## gas-phase reaction CrI → Cr + I
a collision-limit estimate on CCSD(T)//PBE0-D3(BJ) results
remark: not checked against measurements
log10 of an upper bound on the high-pressure rate constant in s⁻¹ (200 °C): -14.3
log10 of an upper bound on the high-pressure rate constant in s⁻¹ (300 °C): -9.4
log10 of an upper bound on the high-pressure rate constant in s⁻¹ (400 °C): -5.9

## e + ScFCl2 → F + ScCl2+ + 2e (dissociative ionization, gas phase)
r²SCAN-D4//ωB97X-D3(BJ) results
remark: not checked against measurements
thermochemical threshold energy at 0 K: 13.78 eV

## Zr-doped polar orthorhombic HfO2 (Pca2₁) with Zr on 50% of cation sites, zero external stress, one Hf16Zr16O64 SQS supercell, one domain, index 1 for the long axis and 3 for the polar axis, pointing along P relative to fluorite
HSE results
remark: not checked against measurements
elastic constant C11: 370 GPa
elastic constant C22: 415 GPa
elastic constant C33: 407 GPa
elastic constant C23: 133 GPa
elastic constant C13: 105 GPa
elastic constant C12: 141 GPa

## Ru(0001) with 4.0 Cl per nm² on its terrace, etch step *RuO2 + *Cl → RuO2Cl(g) (the Ru is an adatom, and takes Cl from the terrace), 1.01 nm² cell
r²SCAN+rVV10 results
Ru-Cl distance at the transition state (a bond that the reaction forms): 2.33 Å
Ru-Cl distance at the transition state (a bond that the reaction breaks, shorter of two): 3.29 Å
Ru-Cl distance at the transition state (a bond that the reaction breaks, longer of two): 3.79 Å
lower bound on the transition state's imaginary frequency: 65 cm-1

## heavily Al-doped 4H-SiC (P6_3mc) with 6.25% substitution on the C sublattice (3.0×10²¹ cm⁻³), periodic neutral impurity centers of 3m symmetry, hexagonal site with a first shell of 4 Si, pristine r2SCAN lattice vectors, non-SOC calculation
HSE06 on r²SCAN geometries results
remark: not checked against measurements; another form is close in energy, and other methods may prefer it
shift of the valence band edge on doping (aligned at the host's cores): -0.287 eV
spectral weight kept by the valence band edge: 69 %
share of the valence band edge on Al: 0.3 %
spin splitting of the valence band edge (minority minus majority): 0.014 eV

## the reaction SiHI* → SiH* + I* on Si-terminated hexagonal MoSi2(10-11)
r²SCAN+rVV10//rev-vdW-DF2 results
remark: not checked against measurements; the surface itself rearranges
reaction energy (each species adsorbed separately): -0.71 eV

## P2* → 2 P* on Si-terminated PtSi(011) (b < a < c setting)
r²SCAN+rVV10//rev-vdW-DF2 results
remark: the same calculation in rev-vdW-DF2 missed its lab check
activation barrier from the adsorbed reactant: 0.88 eV

## SiO2/Si(110), Si dangling bond (backed by three Si, a centre of the Pb family) with added H near the interface, 0.9 Å from interface 2 on the Si side
HSE results
remark: one site in one model; a lower structure may be missing; this method missed its lab check
passivation reaction energy (negative if exothermic) exchanging atoms with H2 molecules (Fermi level at mid-gap of Si): -1.03 eV

## a 6-atom Rh cluster on β-Si3N4(10-10) with 4.5 NH2 and 4.5 NH per nm², lowest form found, unreacted with the surface
GGA-PBEsol results
remark: the same calculation in r2SCAN+rVV10 missed its lab check; an atom lies within the surface
binding energy per atom against isolated adatoms (positive if bound): 1.51 eV
energy per atom relative to the bulk metal: 2.21 eV
binding energy per atom against free atoms (positive if bound): 4.47 eV
energy to split into adsorbed clusters of 4 and 2 atoms: 3.32 eV
energy to split into adsorbed clusters of 3 and 3 atoms: 4.42 eV

## bare Co(0001) slab, reaction MoCl5 → MoCl4* + Cl* at a full inhibitor layer of acetic acid (bound by AcOH → C2H3O2* + ½ H2; 6.8 per nm²), lateral cell area 1.47 nm², under 10 Pa of gas
transition-state theory on rev-vdW-DF2//r²SCAN+rVV10 results
remark: not checked against measurements; each molecule is taken to wait as the bound ion; from a constrained structure, not a true saddle; the adsorbed precursor is ionized, so this holds only at about one per cell; the inhibitors move aside, over an unknown barrier; with estimated vibrations
Arrhenius activation energy of the reaction from the adsorbed state (400 °C): 1.90 eV
log10 of the rate constant of the reaction from the adsorbed state in s⁻¹ (400 °C): -2.1
log10 of the forward rate per site in s⁻¹, ignoring the reverse reaction (400 °C): -6.0

## the reaction Mo(N(CH3)2)* + H* → Mo* + HN(CH3)2* on Si-terminated Mo5Si3(110)
optB88-vdW//rev-vdW-DF2 results
remark: the same calculation in rev-vdW-DF2 missed its lab check; only an estimate, as no saddle converged
activation barrier from the separately adsorbed reactants: 1.67 eV

## amorphous HfO2 with 6.7 OH/nm², reaction O-[C4H12NSi]* + Hf(OtBu)4 → O-Hf(OtBu)3* + [C4H12NSi]OtBu (Hf(OtBu)4 = tetrakis(tert-butoxo)hafnium) at a full inhibitor layer of bis(dimethylamino)dimethylsilane (bound by SiMe2(NMe2)2 + H* → SiC4H12N* + C2H7N; 1.7 per nm²), lateral cell area 1.19 nm², under 10 Pa of gas
transition-state theory on optB88-vdW//r²SCAN+rVV10 results
remark: not checked against measurements; crowded by its periodic images; from a constrained structure, not a true saddle; one patch of a glass that a learned potential made; with estimated vibrations
log10 of the rate constant of the reaction from the adsorbed state in s⁻¹ (250 °C): -11.9

## single V adatom on a free-standing h-BN monolayer containing a divacancy, in its adsorbed configuration
r²SCAN+rVV10 results
remark: this method missed its lab check
distance from the sheet's mid-plane: 0.88 Å

## SiBCN glass (H atomic fraction 8%, model stoichiometry Si28B24N54C8H10), reaction Si-N + HF → Si-F + H-N of one molecule with one Si-N bond, for a single typical 1.74 Å bond, target Si 4-fold coordinated by N, leaving N attached to 1 B and 2 Si at 116° and 121° to the bond
transition-state theory on r²SCAN+rVV10 results
remark: not checked against measurements; the glass is a bond-switching model; other bonds change too; this glass's gap and easiest reactions may be those of defects; may be several orders of magnitude too high; the attacked bond doesn't fully break; no tunnelling or back reaction
log10 of the rate constant in s⁻¹ (once the molecule is beside the bond, 25 °C): 2.0
log10 of the rate per bond in s⁻¹ (in equilibrium with the gas at 1 bar, 25 °C): -7.3

## amorphous WO3 with 4.1 OH per nm² (a model of tungsten's native oxide), reaction Hf(NMe2)4 → HfC8H24N4(H2)* (in which the surface's O-H bond parts, with what it took from the surface in brackets; Hf(NMe2)4 = tetrakis(dimethylamido)hafnium) at a full inhibitor layer of trimethoxy(propyl)silane (bound by Si(nPr)(OMe)3 + H* → SiC5H13O2* + CH4O; 2.0 per nm²), less one molecule per cell,, 1.46 nm² cell
r²SCAN+rVV10 results
remark: not checked against measurements; from a constrained structure, not a true saddle; one patch of a glass that a learned potential made
transition-state energy (relative to the separated reactants): 2.49 eV
activation barrier (from the adsorbed state): 3.57 eV

## Cu_Si in RhSi(011) (MnP type, Si termination, depth 1.4 Å), shortest axis b, longest axis c
RPBE on rescaled rev-vdW-DF2 geometries results
remark: the same calculation in rev-vdW-DF2 missed its lab check on pure metals
substitution energy (Cu taken from solid Cu, Si returned to solid Si): 2.30 eV
segregation energy (from the like site 4.2 Å deep, negative if this site is favored): -0.09 eV